Relaxed structures from a DFT study of V on Al's site at the threading edge (a-type) dislocation in AlN (P63mc)

They can include metastable forms and reference structures, such as a clean host or a free molecule. Learned potentials proposed many of the starting structures, and made any amorphous part.

The defect in the dipole's cell (Al339N340V, charge +1, net moment 1 μB), relaxed in r2SCAN:
680
Lattice="26.4386 0 -0.0002 1.6211 26.9622 -0.0001 0 0 9.9566" pbc="T T T"
Al 21.126 19.181 0.006
Al 18.096 19.393 0.014
Al 16.786 22.221 0.007
Al 18.665 24.721 0.001
N 19.861 22.071 1.692
N 11.893 8.871 1.84
N 9.047 9.114 1.818
N 22.261 16.193 1.838
N 23.645 18.914 1.829
N 22.121 0.125 1.899
N 18.862 0.2 1.901
N 25.402 0.201 1.898
N 2.275 0.356 1.896
N 15.532 0.417 1.898
N 5.591 0.518 1.895
N 12.209 0.63 1.9
N 8.911 0.714 1.903
N 20.527 2.82 1.894
N 23.738 2.804 1.894
N 0.541 2.885 1.895
N 17.291 2.927 1.897
N 3.823 3.032 1.897
N 13.988 3.131 1.897
N 7.156 3.235 1.891
N 10.616 3.378 1.906
N 19.004 5.542 1.89
N 22.155 5.478 1.888
N 25.306 5.498 1.889
N 2.031 5.604 1.89
N 15.828 5.69 1.894
N 5.205 5.78 1.882
N 12.603 5.938 1.899
N 9.422 6.439 1.886
N 20.682 8.207 1.88
N 23.727 8.173 1.88
N 26.774 8.241 1.881
N 17.668 8.338 1.88
N 3.354 8.4 1.882
N 6.315 8.593 1.875
N 14.721 8.553 1.875
N 22.231 10.884 1.873
N 25.217 10.902 1.872
N 19.265 11.003 1.875
N 1.737 11.06 1.876
N 16.352 11.233 1.878
N 4.667 11.271 1.876
N 13.46 11.478 1.865
N 7.519 11.598 1.858
N 10.54 11.677 1.85
N 20.772 13.639 1.868
N 23.724 13.555 1.861
N 26.651 13.711 1.87
N 3.123 13.946 1.876
N 17.888 13.925 1.882
N 14.97 14.131 1.875
N 6.024 14.198 1.87
N 9.015 14.318 1.867
N 12.027 14.3 1.868
N 25.146 16.33 1.857
N 1.583 16.612 1.876
N 19.432 16.617 1.886
N 4.508 16.834 1.876
N 16.489 16.799 1.881
N 7.495 16.971 1.875
N 10.516 17.01 1.875
N 13.528 16.951 1.878
N 21.088 19.291 1.896
N 26.398 19.26 1.873
N 18.092 19.445 1.885
N 2.892 19.461 1.878
N 5.913 19.606 1.88
N 15.097 19.598 1.887
N 8.977 19.683 1.881
N 12.048 19.681 1.883
N 24.036 21.741 1.905
N 27.358 21.99 1.894
N 4.146 22.164 1.89
N 16.815 22.191 1.897
N 7.345 22.298 1.889
N 13.669 22.318 1.892
N 10.516 22.352 1.89
N 22.082 24.395 1.907
N 25.445 24.47 1.906
N 2.347 24.659 1.897
N 18.693 24.689 1.906
N 5.641 24.825 1.894
N 15.393 24.887 1.897
N 8.913 24.973 1.895
N 12.143 25.001 1.897
Al 20.316 23.776 2.445
Al 22.129 1.945 2.475
Al 18.892 2.022 2.474
Al 25.376 2.004 2.476
Al 2.212 2.143 2.478
Al 15.595 2.22 2.475
Al 5.509 2.291 2.483
Al 12.257 2.444 2.474
Al 8.912 2.542 2.477
Al 20.565 4.625 2.476
Al 23.734 4.607 2.476
Al 0.475 4.681 2.479
Al 17.38 4.733 2.476
Al 3.653 4.817 2.485
Al 14.147 4.929 2.474
Al 10.814 5.207 2.468
Al 19.132 7.341 2.479
Al 22.193 7.274 2.478
Al 25.27 7.294 2.478
Al 1.896 7.398 2.482
Al 16.11 7.485 2.48
Al 4.917 7.564 2.49
Al 13.16 7.705 2.477
Al 7.909 7.836 2.492
Al 10.386 8.051 2.453
Al 20.716 9.995 2.478
Al 23.729 9.959 2.477
Al 26.739 10.03 2.478
Al 17.74 10.134 2.478
Al 3.27 10.196 2.479
Al 6.21 10.412 2.472
Al 14.819 10.354 2.474
Al 11.936 10.63 2.469
Al 9.051 10.799 2.467
Al 22.229 12.656 2.475
Al 25.226 12.675 2.475
Al 1.734 12.848 2.476
Al 19.258 12.786 2.478
Al 16.36 13.034 2.476
Al 4.653 13.073 2.473
Al 7.547 13.349 2.476
Al 13.448 13.255 2.474
Al 10.518 13.42 2.475
Al 23.737 15.304 2.472
Al 20.746 15.4 2.478
Al 26.66 15.486 2.474
Al 3.115 15.743 2.474
Al 17.895 15.726 2.479
Al 14.962 15.914 2.479
Al 6.036 15.972 2.476
Al 9.013 16.086 2.476
Al 12.006 16.066 2.478
Al 22.253 17.9 2.455
Al 25.111 18.083 2.469
Al 1.496 18.403 2.476
Al 19.535 18.434 2.482
Al 4.444 18.617 2.476
Al 16.544 18.578 2.487
Al 7.463 18.749 2.476
Al 13.545 18.729 2.479
Al 10.509 18.788 2.476
Al 22.742 20.417 2.465
Al 25.842 20.986 2.463
Al 2.601 21.225 2.469
Al 18.311 21.202 2.455
Al 5.784 21.384 2.472
Al 15.195 21.378 2.479
Al 8.941 21.466 2.474
Al 12.076 21.465 2.476
Al 23.821 23.547 2.476
Al 27.181 23.767 2.473
Al 4.04 23.943 2.473
Al 16.977 23.982 2.477
Al 7.307 24.086 2.473
Al 10.528 24.144 2.474
Al 13.733 24.11 2.475
Al 22.106 26.257 2.474
Al 25.404 26.284 2.474
Al 2.279 26.446 2.476
Al 18.767 26.491 2.473
Al 5.587 26.609 2.476
Al 15.443 26.69 2.474
Al 8.905 26.773 2.474
Al 12.161 26.808 2.473
Al 6.693 4.888 2.576
N 10.434 8.018 4.314
N 11.937 10.613 4.343
N 9.058 10.778 4.321
N 10.515 13.405 4.348
N 23.74 15.282 4.344
N 22.241 17.851 4.314
N 25.094 18.071 4.335
N 18.89 2.033 4.385
N 22.126 1.955 4.385
N 25.375 2.023 4.383
N 2.213 2.17 4.383
N 15.598 2.238 4.385
N 5.52 2.33 4.388
N 12.258 2.466 4.392
N 8.908 2.57 4.397
N 20.566 4.63 4.378
N 23.734 4.614 4.378
N 0.474 4.692 4.378
N 17.386 4.739 4.379
N 3.66 4.835 4.379
N 14.159 4.937 4.38
N 6.816 4.996 4.357
N 10.829 5.211 4.388
N 19.138 7.332 4.369
N 22.195 7.271 4.37
N 25.269 7.291 4.37
N 1.892 7.391 4.37
N 4.901 7.548 4.367
N 16.127 7.468 4.366
N 7.879 7.745 4.364
N 13.195 7.676 4.357
N 20.711 9.983 4.365
N 23.73 9.951 4.364
N 26.746 10.018 4.364
N 17.731 10.114 4.366
N 3.276 10.178 4.365
N 14.813 10.331 4.364
N 6.217 10.381 4.366
N 22.223 12.643 4.359
N 25.235 12.66 4.357
N 1.747 12.83 4.362
N 19.238 12.764 4.364
N 16.345 13.013 4.368
N 4.668 13.05 4.366
N 13.438 13.24 4.359
N 7.56 13.33 4.352
N 20.721 15.372 4.355
N 26.668 15.471 4.356
N 3.125 15.723 4.366
N 17.881 15.706 4.371
N 14.956 15.904 4.368
N 6.046 15.958 4.362
N 9.017 16.077 4.36
N 12.003 16.058 4.362
N 1.483 18.386 4.366
N 19.519 18.405 4.374
N 4.44 18.609 4.37
N 16.56 18.582 4.379
N 7.464 18.747 4.369
N 13.552 18.727 4.373
N 10.512 18.787 4.37
N 22.64 20.514 4.386
N 25.796 20.998 4.395
N 2.581 21.233 4.385
N 18.392 21.226 4.361
N 5.778 21.395 4.38
N 15.226 21.385 4.383
N 8.944 21.474 4.378
N 12.088 21.471 4.379
N 23.797 23.572 4.401
N 20.329 23.73 4.359
N 27.167 23.789 4.389
N 4.034 23.966 4.385
N 16.995 23.991 4.391
N 7.309 24.107 4.384
N 13.744 24.123 4.386
N 10.534 24.158 4.383
N 22.097 26.257 4.393
N 25.399 26.305 4.389
N 2.277 26.473 4.386
N 18.772 26.504 4.385
N 5.589 26.638 4.385
N 15.447 26.708 4.389
N 8.909 26.798 4.388
N 12.164 26.827 4.389
Al 5.227 5.782 4.943
Al 12.624 5.949 4.943
Al 9.453 6.514 4.925
Al 11.899 8.849 4.95
Al 9.063 9.066 4.937
Al 18.86 0.237 4.964
Al 22.128 0.154 4.963
Al 25.409 0.231 4.963
Al 2.277 0.387 4.964
Al 15.524 0.455 4.966
Al 5.591 0.553 4.962
Al 8.91 0.736 4.961
Al 12.202 0.659 4.962
Al 20.529 2.842 4.962
Al 23.742 2.825 4.962
Al 0.543 2.909 4.962
Al 17.29 2.955 4.96
Al 3.822 3.058 4.957
Al 13.988 3.16 4.958
Al 7.151 3.294 4.95
Al 10.617 3.405 4.956
Al 22.158 5.487 4.962
Al 25.307 5.508 4.962
Al 2.03 5.613 4.959
Al 19.009 5.551 4.96
Al 15.838 5.698 4.954
Al 20.683 8.202 4.965
Al 23.729 8.171 4.965
Al 26.777 8.237 4.965
Al 17.67 8.326 4.965
Al 3.355 8.392 4.966
Al 14.727 8.532 4.962
Al 6.327 8.564 4.96
Al 22.228 10.871 4.967
Al 25.224 10.89 4.966
Al 1.749 11.044 4.965
Al 19.254 10.983 4.968
Al 4.681 11.248 4.963
Al 16.339 11.208 4.964
Al 13.448 11.457 4.96
Al 7.54 11.566 4.96
Al 10.533 11.652 4.957
Al 23.729 13.535 4.967
Al 20.758 13.612 4.969
Al 26.664 13.693 4.964
Al 3.139 13.922 4.964
Al 17.87 13.892 4.965
Al 14.953 14.107 4.966
Al 6.043 14.174 4.964
Al 9.018 14.302 4.961
Al 12.013 14.28 4.963
Al 22.257 16.162 4.963
Al 25.147 16.312 4.963
Al 1.592 16.587 4.965
Al 19.421 16.567 4.968
Al 4.517 16.814 4.967
Al 16.479 16.774 4.973
Al 13.517 16.933 4.97
Al 7.498 16.958 4.966
Al 10.512 16.999 4.966
Al 23.598 18.891 4.956
Al 21.125 19.146 4.989
Al 26.367 19.231 4.972
Al 2.877 19.445 4.972
Al 18.114 19.421 4.984
Al 5.907 19.6 4.969
Al 15.095 19.585 4.977
Al 8.974 19.68 4.968
Al 12.045 19.675 4.97
Al 24.025 21.746 4.968
Al 27.346 22 4.969
Al 4.141 22.177 4.968
Al 16.818 22.205 4.972
Al 7.344 22.309 4.967
Al 13.669 22.325 4.971
Al 10.515 22.36 4.967
Al 22.11 24.434 4.963
Al 25.455 24.501 4.967
Al 2.348 24.686 4.967
Al 18.674 24.736 4.969
Al 5.642 24.851 4.966
Al 15.382 24.915 4.97
Al 8.914 24.992 4.965
Al 12.139 25.019 4.965
Al 19.85 22.116 5.109
N 11.893 8.871 6.818
N 9.047 9.114 6.796
N 13.46 11.478 6.844
N 7.519 11.598 6.837
N 10.54 11.677 6.829
N 20.772 13.638 6.846
N 23.725 13.554 6.84
N 26.651 13.712 6.848
N 6.024 14.198 6.849
N 9.015 14.318 6.845
N 12.027 14.3 6.846
N 22.263 16.19 6.818
N 25.145 16.333 6.836
N 23.643 18.925 6.814
N 22.121 0.128 6.878
N 18.862 0.204 6.881
N 25.402 0.201 6.877
N 2.275 0.355 6.874
N 15.533 0.418 6.878
N 5.591 0.518 6.873
N 12.209 0.629 6.878
N 8.911 0.713 6.881
N 20.527 2.822 6.872
N 23.738 2.804 6.872
N 0.541 2.885 6.873
N 17.291 2.929 6.875
N 3.823 3.032 6.875
N 13.988 3.131 6.876
N 7.156 3.235 6.87
N 10.616 3.378 6.885
N 19.004 5.543 6.868
N 22.155 5.478 6.867
N 25.306 5.498 6.867
N 2.032 5.604 6.868
N 15.828 5.69 6.872
N 5.205 5.78 6.86
N 12.603 5.938 6.877
N 9.422 6.439 6.864
N 20.682 8.207 6.859
N 23.727 8.173 6.858
N 26.774 8.241 6.859
N 17.668 8.338 6.859
N 3.354 8.4 6.86
N 6.315 8.593 6.853
N 14.72 8.553 6.853
N 22.231 10.883 6.851
N 25.217 10.902 6.85
N 19.265 11.003 6.854
N 1.737 11.06 6.854
N 16.351 11.233 6.856
N 4.667 11.271 6.854
N 3.123 13.947 6.854
N 17.887 13.923 6.86
N 14.97 14.132 6.853
N 1.583 16.612 6.854
N 19.429 16.611 6.866
N 4.508 16.834 6.854
N 16.489 16.8 6.86
N 7.495 16.971 6.853
N 10.516 17.01 6.853
N 13.528 16.951 6.856
N 21.09 19.249 6.862
N 26.399 19.261 6.851
N 2.892 19.46 6.856
N 18.097 19.453 6.866
N 5.913 19.606 6.858
N 15.097 19.599 6.865
N 8.978 19.683 6.859
N 12.049 19.681 6.861
N 24.029 21.744 6.885
N 19.958 22.019 6.895
N 27.354 21.99 6.873
N 4.146 22.164 6.869
N 16.83 22.187 6.868
N 7.346 22.298 6.867
N 13.673 22.317 6.87
N 10.517 22.352 6.868
N 22.083 24.404 6.888
N 25.444 24.471 6.884
N 2.346 24.658 6.875
N 18.701 24.694 6.877
N 5.641 24.825 6.872
N 15.395 24.886 6.877
N 8.914 24.972 6.873
N 12.144 25 6.875
Al 10.814 5.207 7.447
Al 10.386 8.051 7.431
Al 6.21 10.412 7.45
Al 11.935 10.63 7.447
Al 9.051 10.799 7.445
Al 22.259 17.897 7.438
Al 25.109 18.088 7.446
Al 22.695 20.434 7.426
Al 25.833 20.986 7.439
Al 2.599 21.225 7.447
Al 18.363 21.222 7.415
Al 5.783 21.384 7.45
Al 23.813 23.552 7.447
Al 20.323 23.738 7.427
Al 16.987 23.978 7.445
Al 22.105 26.255 7.447
Al 22.129 1.946 7.452
Al 18.892 2.023 7.453
Al 25.376 2.004 7.454
Al 2.212 2.143 7.456
Al 15.596 2.22 7.453
Al 5.509 2.291 7.462
Al 12.258 2.444 7.452
Al 8.912 2.542 7.455
Al 20.565 4.626 7.454
Al 23.735 4.607 7.454
Al 0.475 4.681 7.457
Al 17.38 4.734 7.454
Al 3.653 4.817 7.463
Al 14.147 4.929 7.452
Al 19.132 7.341 7.457
Al 22.193 7.274 7.456
Al 25.27 7.294 7.457
Al 1.896 7.398 7.46
Al 16.11 7.486 7.458
Al 4.917 7.564 7.468
Al 13.16 7.705 7.455
Al 7.909 7.836 7.471
Al 20.716 9.995 7.456
Al 23.729 9.959 7.455
Al 26.739 10.03 7.456
Al 17.74 10.134 7.457
Al 3.269 10.196 7.457
Al 14.819 10.354 7.452
Al 22.229 12.656 7.453
Al 25.226 12.675 7.453
Al 1.733 12.848 7.454
Al 19.258 12.786 7.457
Al 16.359 13.034 7.454
Al 4.653 13.073 7.451
Al 7.547 13.349 7.454
Al 13.448 13.255 7.453
Al 10.518 13.42 7.453
Al 23.738 15.303 7.451
Al 20.746 15.4 7.455
Al 26.66 15.487 7.452
Al 3.115 15.743 7.453
Al 17.893 15.725 7.458
Al 14.962 15.915 7.456
Al 6.036 15.972 7.455
Al 9.013 16.086 7.455
Al 12.006 16.067 7.456
Al 1.496 18.403 7.455
Al 19.534 18.431 7.456
Al 4.444 18.617 7.454
Al 16.549 18.584 7.458
Al 7.463 18.75 7.454
Al 13.546 18.73 7.457
Al 10.509 18.788 7.455
Al 15.208 21.381 7.452
Al 8.942 21.466 7.452
Al 12.079 21.465 7.453
Al 27.179 23.766 7.451
Al 4.039 23.943 7.451
Al 7.307 24.086 7.451
Al 10.528 24.144 7.453
Al 13.735 24.11 7.452
Al 25.403 26.284 7.452
Al 2.279 26.445 7.454
Al 18.77 26.486 7.453
Al 5.587 26.609 7.454
Al 15.445 26.689 7.451
Al 8.905 26.773 7.452
Al 12.162 26.808 7.451
Al 6.693 4.888 7.554
N 6.816 4.996 9.335
N 19.138 7.332 9.348
N 22.195 7.271 9.348
N 25.269 7.292 9.348
N 1.892 7.392 9.348
N 4.901 7.548 9.345
N 16.127 7.468 9.344
N 7.879 7.745 9.342
N 13.195 7.676 9.335
N 10.434 8.018 9.292
N 20.711 9.984 9.343
N 23.73 9.951 9.343
N 26.746 10.018 9.343
N 17.731 10.114 9.344
N 3.276 10.178 9.344
N 14.814 10.331 9.342
N 6.217 10.381 9.344
N 11.937 10.613 9.321
N 9.058 10.778 9.299
N 22.223 12.644 9.337
N 25.234 12.661 9.336
N 1.747 12.83 9.34
N 19.238 12.764 9.342
N 16.345 13.013 9.346
N 4.668 13.05 9.344
N 13.437 13.239 9.337
N 7.56 13.33 9.33
N 10.515 13.405 9.326
N 23.739 15.285 9.322
N 20.722 15.374 9.333
N 26.667 15.471 9.334
N 3.125 15.723 9.344
N 14.953 15.902 9.346
N 6.046 15.957 9.341
N 9.016 16.077 9.338
N 12.002 16.057 9.34
N 22.232 17.861 9.301
N 25.095 18.07 9.312
N 1.483 18.386 9.344
N 4.44 18.609 9.348
N 7.463 18.747 9.348
N 10.511 18.786 9.348
N 18.889 2.03 9.364
N 22.127 1.957 9.363
N 25.375 2.023 9.362
N 2.213 2.17 9.362
N 15.598 2.237 9.363
N 5.52 2.33 9.366
N 12.258 2.467 9.37
N 8.908 2.571 9.376
N 20.566 4.63 9.357
N 23.734 4.614 9.356
N 0.474 4.692 9.356
N 17.386 4.739 9.358
N 3.66 4.835 9.357
N 14.159 4.937 9.359
N 10.829 5.211 9.366
N 17.882 15.708 9.351
N 19.518 18.413 9.355
N 16.55 18.577 9.354
N 13.549 18.726 9.351
N 22.649 20.522 9.358
N 25.799 20.998 9.372
N 2.582 21.233 9.363
N 18.334 21.226 9.362
N 5.778 21.395 9.358
N 15.215 21.387 9.361
N 8.943 21.474 9.356
N 12.084 21.471 9.357
N 23.804 23.575 9.379
N 20.335 23.761 9.374
N 27.169 23.789 9.367
N 4.035 23.966 9.363
N 16.988 23.991 9.366
N 7.309 24.107 9.362
N 13.741 24.124 9.364
N 10.533 24.159 9.361
N 22.101 26.261 9.371
N 25.4 26.306 9.368
N 2.277 26.474 9.364
N 18.769 26.494 9.368
N 5.589 26.639 9.363
N 15.446 26.71 9.366
N 8.909 26.799 9.367
N 12.163 26.828 9.367
Al 18.858 0.233 9.941
Al 22.132 0.159 9.94
Al 25.41 0.232 9.941
Al 2.277 0.387 9.942
Al 15.524 0.453 9.942
Al 5.591 0.553 9.941
Al 8.909 0.737 9.939
Al 12.201 0.66 9.94
Al 20.528 2.841 9.94
Al 23.743 2.826 9.94
Al 0.543 2.909 9.94
Al 17.29 2.954 9.938
Al 3.822 3.058 9.935
Al 13.988 3.159 9.936
Al 7.151 3.294 9.929
Al 10.617 3.405 9.934
Al 22.158 5.487 9.94
Al 25.307 5.509 9.94
Al 2.03 5.613 9.938
Al 19.009 5.551 9.938
Al 15.838 5.698 9.933
Al 5.227 5.783 9.922
Al 12.624 5.949 9.921
Al 9.453 6.514 9.903
Al 20.683 8.202 9.943
Al 23.729 8.171 9.943
Al 26.777 8.238 9.943
Al 17.67 8.326 9.943
Al 3.355 8.392 9.944
Al 14.727 8.532 9.94
Al 6.327 8.564 9.938
Al 11.898 8.849 9.928
Al 9.063 9.066 9.915
Al 22.229 10.871 9.945
Al 25.224 10.891 9.945
Al 1.748 11.044 9.943
Al 19.254 10.984 9.946
Al 4.68 11.248 9.941
Al 16.339 11.208 9.942
Al 13.448 11.456 9.939
Al 7.54 11.566 9.939
Al 10.533 11.652 9.935
Al 23.729 13.537 9.945
Al 20.759 13.614 9.948
Al 26.664 13.693 9.943
Al 3.139 13.922 9.942
Al 17.87 13.893 9.944
Al 14.952 14.106 9.944
Al 6.043 14.174 9.943
Al 9.018 14.302 9.94
Al 12.013 14.28 9.942
Al 22.256 16.167 9.94
Al 25.147 16.312 9.942
Al 1.591 16.587 9.943
Al 19.424 16.57 9.945
Al 4.517 16.814 9.946
Al 13.515 16.933 9.948
Al 7.498 16.958 9.944
Al 10.511 16.999 9.944
Al 23.599 18.895 9.924
Al 26.368 19.231 9.949
Al 5.907 19.6 9.947
Al 8.974 19.68 9.946
Al 12.043 19.675 9.948
Al 24.033 21.745 9.939
V 19.925 22.002 9.929
Al 27.349 22 9.945
Al 4.141 22.177 9.946
Al 7.343 22.309 9.945
Al 13.661 22.326 9.947
Al 10.513 22.361 9.945
Al 22.142 24.45 9.947
Al 25.46 24.502 9.945
Al 2.349 24.687 9.945
Al 5.642 24.852 9.944
Al 15.378 24.918 9.945
Al 8.914 24.993 9.943
Al 12.137 25.02 9.943
Al 16.475 16.769 9.951
Al 2.877 19.445 9.95
Al 15.089 19.586 9.953
